First-principles data

LAK on r²SCAN geometries gives an O atom (bonded to 1 Ga and 2 Zn; 3.24 Å from the defect) at an O vacancy (charge +2; the missing O was bonded to 1 In, 1 Ga and 1 Zn; nearest metals Zn at 2.0 Å, In at 2.3 Å, Ga at 2.9 Å, Zn at 3.2 Å and Ga at 3.3 Å) in reduced-density amorphous InGaZnO4 (ρ = 4.75 g cm⁻³) (remark: such values missed their lab check; a learned potential made the glass) a ¹⁷O C_Q of 4.32 MHz.